Computed values

an O vacancy with added 2 F near the interface of amorphous SiO2 on amorphous InGaZnO4, 1.2 Å into the amorphous InGaZnO4 from interface 2 by DFT (r2SCAN) (remark: one site in one model; not checked against measurements) => interstitial-F binding energy (positive if bound) relative to 2 separate F_i 5.1 Å into amorphous InGaZnO4, Fermi energy at the a-InGaZnO4 CBM 2.59 eV